Computed values

formula; space group; system; theory; remark; result
Ni8B3C; P422; -; BEEF-vdW; doubtful: the cell and its end members may not have kept one structure; energy of mixing ΔE_mix (reference states: Ni2B and Ni2C, both in space group I4/mcm) -0.494 meV per atom
Sn3CuAu2; P312; neutral antisite Cu on the Au sublattice (next to 2 Cu and 6 Sn), calculated in a cell of 36 atoms; PBEsol; -; electronic DOS in a window of about ±0.4 eV centered on the Fermi energy 0.374 states/eV per atom
CoRh2ScC; P4/mmm; Fe replacing Co, 1 of 6 replaced; r²SCAN; -; "electronic DOS in a window of about ±0.4 eV centered on the Fermi energy 0.380 states/eV per atom; spin polarization near the Fermi level -12.55 %; net spin magnetic moment per cell 1.74 μB; largest single-site spin moment (m_max) 1.845 μB"
CuNiMg4(101) surface; P4/mcc; film thickness 4.0 Å; r²SCAN; -; work function φ 3.50 eV